Relaxed structures from a DFT study of B on Si's site at the Si core of the Lomer edge dislocation in SiC (F-43m)

They can include metastable forms and reference structures, such as a clean host or a free molecule. Learned potentials proposed many of the starting structures, and made any amorphous part.

The defect in the dipole's cell (BC280Si279, charge -1), relaxed in r2SCAN:
560
Lattice="15.3561 -15.482 -1.5404 15.3562 15.482 1.5401 0 0 12.3218" pbc="T T T"
Si 15.302 -13.825 -0.001
C 13.907 -12.654 0
C 16.955 -12.732 -0.001
Si 18.834 -9.466 -0.009
Si 15.745 -9.4 -0.001
Si 12.734 -9.316 0
Si 9.727 -9.203 0
C 20.438 -8.376 -0.006
C 14.274 -8.264 0
C 17.317 -8.318 -0.004
C 8.187 -8.19 0.001
C 11.268 -8.202 0.001
Si 6.648 -5.152 0
Si 9.722 -5.149 0
Si 12.729 -5.062 -0.001
Si 15.73 -4.99 -0.001
Si 18.821 -4.958 -0.001
Si 21.965 -4.893 -0.001
Si 25.118 -4.89 0
C 8.184 -4.166 -0.001
C 5.173 -4.056 0.001
C 11.191 -4.046 -0.002
C 14.164 -3.904 0
C 17.217 -3.865 0
C 20.339 -3.799 0
C 26.742 -3.796 0.001
C 23.54 -3.701 0
Si 6.999 -0.987 -0.042
Si 9.32 -0.99 -0.011
Si 4.131 -0.701 -0.001
Si 12.195 -0.66 -0.001
Si 1.098 -0.593 0.003
Si 15.253 -0.58 0
Si 18.357 -0.518 0
Si 28.718 -0.521 0
Si 21.549 -0.368 0
Si 25.53 -0.369 0
C 15.057 -14.91 1.54
Si 14.069 -11.565 1.54
Si 17.118 -11.638 1.539
C 18.757 -10.573 1.538
C 15.659 -10.492 1.54
C 12.673 -10.372 1.541
Si 8.187 -7.175 1.541
Si 11.268 -7.179 1.541
Si 14.284 -7.193 1.54
Si 17.326 -7.203 1.538
Si 20.438 -7.224 1.537
C 6.641 -6.169 1.541
C 9.732 -6.166 1.54
C 12.775 -6.112 1.539
C 15.789 -6.087 1.539
C 18.869 -6.087 1.539
C 21.988 -6.049 1.539
Si 8.176 -3.144 1.527
Si 5.247 -3.004 1.536
Si 11.115 -2.996 1.535
Si 14.039 -2.817 1.54
Si 17.097 -2.762 1.54
Si 20.255 -2.674 1.54
Si 26.824 -2.672 1.541
Si 23.539 -2.546 1.54
C 6.757 -2.015 1.517
C 9.593 -2.023 1.527
C 3.907 -1.768 1.545
C 12.447 -1.752 1.539
C 15.468 -1.671 1.54
C 18.561 -1.616 1.54
C 28.517 -1.616 1.541
C 21.77 -1.485 1.54
C 25.309 -1.485 1.54
Si 6.199 1.422 1.472
Si 10.149 1.439 1.53
Si 3.029 1.584 1.536
Si 13.334 1.6 1.537
Si 16.422 1.662 1.54
Si 19.441 1.757 1.54
Si 27.642 1.756 1.54
Si 22.254 2.084 1.54
Si 24.83 2.084 1.54
C 8.219 2.399 1.523
C 4.758 2.641 1.539
C 11.612 2.659 1.539
C 14.773 2.759 1.54
C 17.821 2.83 1.54
C 20.702 3.048 1.54
C 26.382 3.049 1.54
C 23.542 3.322 1.54
Si 6.632 5.907 1.523
Si 9.775 5.947 1.54
Si 12.914 6.043 1.542
Si 15.99 6.088 1.541
Si 18.997 6.166 1.541
Si 22.004 6.279 1.541
C 8.192 7.096 1.538
C 11.314 7.139 1.548
C 14.426 7.181 1.543
C 17.46 7.221 1.541
C 20.463 7.279 1.541
Si 18.993 10.413 1.542
Si 12.908 10.53 1.542
Si 15.994 10.49 1.542
C 14.509 11.619 1.542
C 17.556 11.57 1.543
Si 15.307 -13.824 3.081
C 13.91 -12.654 3.081
C 16.961 -12.73 3.081
Si 18.827 -9.456 3.08
Si 15.744 -9.399 3.081
Si 12.733 -9.315 3.081
Si 9.727 -9.203 3.081
C 20.433 -8.37 3.08
C 14.273 -8.263 3.081
C 17.312 -8.313 3.08
C 8.187 -8.189 3.081
C 11.266 -8.201 3.081
Si 6.65 -5.148 3.079
Si 9.719 -5.143 3.077
Si 12.729 -5.062 3.079
Si 15.731 -4.992 3.08
Si 18.822 -4.96 3.08
Si 21.964 -4.894 3.081
Si 25.118 -4.89 3.081
C 8.181 -4.154 3.073
C 5.178 -4.049 3.079
C 11.192 -4.044 3.077
C 14.165 -3.905 3.08
C 17.217 -3.866 3.08
C 20.339 -3.799 3.081
C 26.743 -3.796 3.081
C 23.54 -3.701 3.081
Si 7.032 -1.027 3.071
Si 9.335 -1.024 3.077
Si 4.17 -0.678 3.077
Si 12.199 -0.671 3.079
Si 1.116 -0.587 3.081
Si 15.252 -0.582 3.08
Si 18.356 -0.518 3.08
Si 28.725 -0.519 3.08
Si 21.549 -0.369 3.08
Si 25.532 -0.369 3.08
C 5.884 0.38 3.058
C 10.487 0.382 3.08
C 2.785 0.508 3.081
C 13.584 0.516 3.08
C 16.669 0.575 3.081
C 19.763 0.671 3.081
C 27.32 0.671 3.081
C 22.723 1.066 3.08
C 24.36 1.067 3.081
Si 8.195 3.558 3.067
Si 4.905 3.745 3.076
Si 11.475 3.76 3.078
Si 14.613 3.851 3.08
Si 17.661 3.919 3.081
Si 20.61 4.101 3.081
Si 26.475 4.101 3.081
Si 23.543 4.288 3.081
C 6.597 4.763 3.076
C 9.787 4.779 3.08
C 12.979 4.923 3.081
C 16.073 4.995 3.081
C 19.057 5.11 3.081
C 22.014 5.272 3.081
C 25.072 5.272 3.081
Si 8.187 8.257 3.078
Si 11.302 8.276 3.083
Si 14.408 8.29 3.082
Si 17.446 8.289 3.082
Si 20.461 8.302 3.081
C 9.741 9.438 3.081
C 12.866 9.408 3.084
C 15.943 9.4 3.083
C 18.954 9.367 3.082
Si 14.626 12.719 3.082
Si 17.677 12.655 3.083
C 16.25 13.804 3.083
C 15.057 -14.91 4.621
Si 14.069 -11.565 4.621
Si 17.118 -11.638 4.622
C 18.757 -10.573 4.623
C 15.659 -10.492 4.621
C 12.673 -10.372 4.621
Si 8.187 -7.173 4.621
Si 11.266 -7.175 4.621
Si 14.283 -7.193 4.621
Si 17.326 -7.203 4.623
Si 20.438 -7.224 4.624
C 6.642 -6.164 4.621
C 9.729 -6.16 4.621
C 12.773 -6.11 4.621
C 15.789 -6.087 4.622
C 18.869 -6.087 4.622
C 21.988 -6.049 4.622
Si 8.183 -3.156 4.621
Si 5.25 -3.007 4.621
Si 11.121 -3.003 4.621
Si 14.04 -2.819 4.621
Si 17.097 -2.763 4.621
Si 20.256 -2.674 4.621
Si 26.826 -2.672 4.621
Si 23.54 -2.546 4.621
C 6.766 -2.032 4.621
C 9.601 -2.034 4.621
C 3.923 -1.757 4.621
C 12.449 -1.754 4.621
C 15.468 -1.671 4.621
C 18.561 -1.616 4.621
C 28.521 -1.615 4.621
C 21.77 -1.485 4.621
C 25.311 -1.484 4.621
Si 6.23 1.431 4.621
Si 10.147 1.436 4.621
Si 3.041 1.592 4.621
Si 13.332 1.599 4.621
Si 16.42 1.662 4.621
Si 19.439 1.757 4.621
Si 27.644 1.757 4.621
Si 22.254 2.084 4.621
Si 24.831 2.084 4.621
C 8.193 2.402 4.621
C 4.771 2.647 4.621
C 11.604 2.656 4.621
C 14.769 2.758 4.621
C 17.819 2.83 4.621
C 20.702 3.048 4.621
C 26.383 3.048 4.621
C 23.543 3.321 4.621
Si 6.625 5.923 4.621
Si 9.757 5.933 4.621
Si 12.907 6.038 4.621
Si 15.987 6.087 4.621
Si 18.997 6.166 4.621
Si 22.004 6.279 4.621
C 8.188 7.097 4.621
C 11.303 7.126 4.621
C 14.421 7.178 4.621
C 17.458 7.22 4.621
C 20.463 7.279 4.621
Si 18.998 10.417 4.62
Si 12.91 10.532 4.621
Si 15.997 10.493 4.622
C 14.512 11.62 4.622
C 17.561 11.574 4.623
Si 15.302 -13.825 6.162
C 13.907 -12.654 6.161
C 16.955 -12.732 6.162
Si 18.834 -9.466 6.17
Si 15.745 -9.4 6.162
Si 12.734 -9.315 6.161
Si 9.727 -9.203 6.161
C 20.438 -8.376 6.167
C 14.274 -8.263 6.161
C 17.317 -8.318 6.165
C 8.188 -8.189 6.16
C 11.267 -8.201 6.16
Si 6.65 -5.148 6.163
Si 9.719 -5.143 6.164
Si 12.729 -5.062 6.163
Si 15.731 -4.991 6.162
Si 18.822 -4.959 6.162
Si 21.965 -4.893 6.162
Si 25.119 -4.89 6.161
C 8.181 -4.154 6.168
C 5.178 -4.049 6.163
C 11.192 -4.044 6.165
C 14.165 -3.905 6.162
C 17.217 -3.865 6.161
C 20.34 -3.799 6.161
C 26.744 -3.796 6.16
C 23.541 -3.701 6.161
Si 7.032 -1.027 6.171
Si 9.335 -1.024 6.165
Si 4.17 -0.678 6.165
Si 12.199 -0.671 6.162
Si 1.116 -0.587 6.161
Si 15.252 -0.582 6.161
Si 18.356 -0.518 6.161
Si 28.725 -0.519 6.161
Si 21.549 -0.369 6.161
Si 25.532 -0.369 6.161
C 5.884 0.38 6.184
C 10.487 0.382 6.162
C 2.785 0.508 6.161
C 13.584 0.517 6.161
C 16.669 0.575 6.161
C 19.763 0.671 6.161
C 27.32 0.671 6.161
C 22.723 1.066 6.161
C 24.36 1.067 6.161
Si 8.195 3.557 6.175
Si 4.905 3.745 6.166
Si 11.475 3.76 6.164
Si 14.613 3.851 6.162
Si 17.661 3.919 6.161
Si 20.61 4.101 6.161
Si 26.475 4.101 6.161
Si 23.543 4.288 6.161
C 6.597 4.763 6.165
C 9.787 4.779 6.162
C 12.979 4.923 6.161
C 16.073 4.994 6.161
C 19.057 5.11 6.161
C 22.014 5.271 6.161
C 25.072 5.272 6.161
Si 8.187 8.257 6.163
Si 11.302 8.276 6.159
Si 14.409 8.29 6.16
Si 17.448 8.29 6.161
Si 20.462 8.303 6.161
C 9.741 9.438 6.161
C 12.867 9.408 6.159
C 15.944 9.4 6.16
C 18.956 9.37 6.161
Si 14.63 12.721 6.161
Si 17.686 12.661 6.161
C 16.259 13.809 6.161
C 15.042 -14.914 7.701
Si 14.067 -11.565 7.701
Si 17.117 -11.642 7.704
C 18.769 -10.593 7.713
C 15.66 -10.493 7.701
C 12.673 -10.372 7.701
Si 8.187 -7.175 7.701
Si 11.269 -7.179 7.701
Si 14.284 -7.193 7.702
Si 17.327 -7.202 7.703
Si 20.438 -7.223 7.704
C 6.641 -6.168 7.701
C 9.732 -6.166 7.701
C 12.775 -6.112 7.702
C 15.789 -6.086 7.702
C 18.869 -6.086 7.702
C 21.989 -6.048 7.702
Si 8.176 -3.144 7.715
Si 5.247 -3.004 7.706
Si 11.115 -2.996 7.707
Si 14.038 -2.817 7.702
Si 17.096 -2.762 7.701
Si 20.256 -2.674 7.701
Si 26.825 -2.673 7.701
Si 23.54 -2.546 7.701
C 6.757 -2.015 7.725
C 9.593 -2.023 7.715
C 3.907 -1.768 7.697
C 12.447 -1.752 7.703
C 15.468 -1.671 7.701
C 18.561 -1.615 7.701
C 28.517 -1.617 7.7
C 21.77 -1.485 7.701
C 25.31 -1.485 7.701
Si 10.149 1.439 7.711
Si 3.029 1.584 7.705
Si 13.334 1.6 7.704
Si 16.422 1.662 7.702
Si 19.441 1.757 7.701
Si 27.642 1.756 7.701
Si 22.254 2.084 7.701
Si 24.83 2.084 7.701
C 8.219 2.399 7.719
C 4.758 2.641 7.703
C 11.612 2.659 7.703
C 14.773 2.758 7.701
C 17.821 2.83 7.701
C 20.702 3.048 7.701
C 26.382 3.049 7.701
C 23.542 3.321 7.701
Si 6.632 5.907 7.718
Si 9.775 5.947 7.702
Si 12.914 6.042 7.7
Si 15.991 6.088 7.701
Si 18.998 6.166 7.701
Si 22.004 6.279 7.701
C 8.192 7.096 7.703
C 11.314 7.138 7.694
C 14.426 7.181 7.699
C 17.461 7.221 7.7
C 20.464 7.28 7.7
Si 18.998 10.417 7.701
Si 12.91 10.531 7.7
Si 15.997 10.492 7.7
C 14.512 11.619 7.7
C 17.561 11.574 7.699
Si 6.198 1.422 7.769
Si 15.289 -13.828 9.241
C 13.9 -12.654 9.241
C 16.932 -12.735 9.241
Si 18.834 -9.463 9.241
Si 15.746 -9.4 9.241
Si 12.734 -9.316 9.241
Si 9.728 -9.203 9.241
C 20.438 -8.373 9.241
C 14.274 -8.264 9.241
C 17.316 -8.316 9.241
C 8.188 -8.189 9.241
C 11.268 -8.202 9.241
Si 6.648 -5.152 9.242
Si 9.722 -5.149 9.242
Si 12.729 -5.062 9.243
Si 15.73 -4.99 9.242
Si 18.821 -4.958 9.241
Si 21.965 -4.893 9.241
Si 25.119 -4.89 9.241
C 8.184 -4.166 9.243
C 5.173 -4.056 9.241
C 11.191 -4.046 9.244
C 14.164 -3.904 9.242
C 17.217 -3.865 9.241
C 20.34 -3.798 9.241
C 26.743 -3.796 9.241
C 23.541 -3.701 9.241
Si 4.13 -0.701 9.243
Si 12.195 -0.66 9.243
Si 1.098 -0.594 9.239
Si 15.252 -0.58 9.242
Si 18.357 -0.518 9.241
Si 28.718 -0.521 9.241
Si 21.549 -0.368 9.241
Si 25.53 -0.369 9.241
C 10.504 0.391 9.248
C 2.748 0.49 9.238
C 13.593 0.516 9.243
C 16.674 0.574 9.242
C 19.765 0.67 9.241
C 27.314 0.67 9.241
C 22.723 1.067 9.241
C 24.358 1.067 9.241
Si 11.498 3.767 9.247
Si 14.624 3.853 9.243
Si 17.666 3.919 9.242
Si 20.612 4.101 9.241
Si 26.475 4.101 9.241
Si 23.544 4.288 9.241
C 9.827 4.815 9.224
C 12.998 4.93 9.239
C 16.081 4.997 9.241
C 19.061 5.111 9.241
C 22.016 5.272 9.241
C 25.072 5.272 9.241
Si 8.19 8.257 9.243
Si 11.304 8.276 9.24
Si 14.41 8.29 9.24
Si 17.447 8.289 9.24
Si 20.461 8.302 9.241
C 9.744 9.439 9.241
C 12.868 9.408 9.24
C 15.944 9.4 9.24
C 18.955 9.367 9.24
Si 14.626 12.719 9.24
Si 17.677 12.654 9.239
C 16.25 13.803 9.239
Si 6.999 -0.987 9.284
Si 9.32 -0.99 9.253
Si 8.282 3.538 9.287
Si 4.917 3.694 9.265
C 6.616 4.733 9.26
C 5.787 0.389 9.352
C 15.042 -14.914 10.782
Si 14.068 -11.565 10.781
Si 17.117 -11.642 10.779
C 18.769 -10.593 10.77
C 15.66 -10.493 10.781
C 12.673 -10.372 10.782
Si 8.187 -7.175 10.782
Si 11.269 -7.179 10.782
Si 14.284 -7.193 10.782
Si 17.327 -7.202 10.78
Si 20.438 -7.223 10.779
C 6.64 -6.17 10.782
C 9.732 -6.168 10.782
C 12.775 -6.113 10.782
C 15.789 -6.086 10.781
C 18.869 -6.086 10.781
C 21.989 -6.048 10.781
Si 8.182 -3.158 10.782
Si 5.239 -3.014 10.782
Si 11.113 -2.993 10.782
Si 14.037 -2.815 10.782
Si 17.096 -2.761 10.782
Si 20.255 -2.673 10.782
Si 26.823 -2.673 10.782
Si 23.54 -2.546 10.782
C 6.759 -2.05 10.782
C 9.589 -2.024 10.782
C 3.895 -1.781 10.782
C 12.446 -1.75 10.782
C 15.468 -1.671 10.782
C 18.561 -1.615 10.782
C 28.514 -1.617 10.782
C 21.77 -1.485 10.782
C 25.308 -1.485 10.782
B 5.636 1.181 10.782
Si 10.179 1.508 10.782
Si 2.983 1.566 10.782
Si 13.355 1.611 10.782
Si 16.431 1.664 10.782
Si 19.444 1.757 10.782
Si 27.638 1.756 10.781
Si 22.255 2.084 10.782
Si 24.829 2.084 10.782
C 4.749 2.523 10.782
C 8.562 2.495 10.782
C 11.687 2.659 10.782
C 14.798 2.759 10.782
C 17.829 2.83 10.782
C 20.705 3.049 10.782
C 26.38 3.049 10.781
C 23.543 3.322 10.782
Si 6.634 5.907 10.782
Si 9.779 5.943 10.782
Si 12.918 6.042 10.782
Si 15.992 6.088 10.782
Si 18.999 6.166 10.781
Si 22.004 6.279 10.781
C 8.195 7.096 10.782
C 11.317 7.137 10.782
C 14.429 7.182 10.782
C 17.461 7.222 10.781
C 20.464 7.28 10.781
Si 18.994 10.413 10.781
Si 12.909 10.53 10.781
Si 15.995 10.49 10.78
C 14.509 11.618 10.781
C 17.556 11.57 10.779
C 5.787 0.39 12.212
C 10.504 0.391 12.315
C 2.748 0.49 12.325
C 13.593 0.516 12.321
C 16.674 0.574 12.322
C 19.765 0.67 12.322
C 27.314 0.67 12.322
C 22.723 1.067 12.322
C 24.358 1.067 12.322
Si 8.282 3.538 12.276
Si 4.917 3.694 12.299
Si 11.498 3.768 12.316
Si 14.624 3.853 12.321
Si 17.666 3.919 12.321
Si 20.612 4.101 12.322
Si 26.475 4.101 12.322
Si 23.544 4.288 12.322
C 6.616 4.733 12.303
C 9.827 4.816 12.339
C 12.998 4.93 12.325
C 16.081 4.997 12.323
C 19.06 5.111 12.322
C 22.016 5.272 12.322
C 25.072 5.272 12.322
Si 8.19 8.257 12.32
Si 11.304 8.276 12.323
Si 14.41 8.29 12.323
Si 17.446 8.289 12.322
Si 20.46 8.301 12.322
C 9.743 9.439 12.322
C 12.867 9.408 12.323
C 15.944 9.4 12.322
C 18.954 9.367 12.322
Si 17.671 12.649 12.322
Si 14.623 12.718 12.322
C 16.245 13.802 12.322
